First-principles data

tetragonal PdMgSrSi2 (space group #119), substitutional Pt on the Pd site (Pt(Pd)), 1 in 5
functional: GGA-PBEsol
energy of substitution: -0.40 eV

cubic Cu2Ti3O (space group #213), substitutional Mn on the Cu site (Mn(Cu)), 1 in 8
functional: GGA-PBEsol
energy of substitution: 0.35 eV

stannite copper cadmium tin selenide, substitutional Sc on the Cu site (Sc(Cu)), 1 in 10
functional: r2SCAN meta-GGA
energy of substitution: -1.61 eV

tetragonal ZnCuLa4 (space group #123), substitutional Cd on the Cu site (Cd(Cu)), 1 in 4
functional: vdW-DF-cx
remark: doubtful: it includes the strain energy of another functional's geometry
energy of substitution: -0.36 eV

scheelite-type lutetium vanadate, substitutional Ag on the Lu site (Ag(Lu)), 1 in 8
functional: r2SCAN+D3(BJ)-ATM
energy of substitution: 12.11 eV

La2AuCu4Si3 (space group C222), Ga substituting for Si (5-fold site), 1 in 9
functional: r2SCAN meta-GGA
energy of substitution: 0.33 eV

monoclinic ZnCd7Se5Te3 (space group #6), substitutional As on the Se site (As(Se)) (site 2 of 5), 1 in 10
functional: r2SCAN+rVV10
remark: doubtful: it includes the strain energy of another functional's geometry
energy of substitution: 1.95 eV

orthorhombic GeSiN2O (space group #25), substitutional S on the N site (S(N)) (next to 1 Ge and 2 Si), 1 in 16
functional: r2SCAN meta-GGA
energy of substitution: 2.45 eV